silicon (100)-(2×1) surface, dimer dangling bonds each saturated by one H, reaction Si-H* + SiCl4 → Si-SiCl3* + HCl (ligand exchange on a hydrogen-ended surface), 1.18 nm² cell
functional: transition-state theory on RPBE//r2SCAN+rVV10
remark: not checked against measurements
log10 of the rate of crossing the barrier in s⁻¹ (from the gas at 1 Torr, per free site, 100 °C): -34.7
log10 of the rate of crossing the barrier in s⁻¹ (from the gas at 1 Torr, per free site, 200 °C): -26.9
log10 of the rate of crossing the barrier in s⁻¹ (from the gas at 1 Torr, per free site, 300 °C): -21.8
log10 of the rate of crossing the barrier in s⁻¹ (from the gas at 1 Torr, per free site, 400 °C): -18.2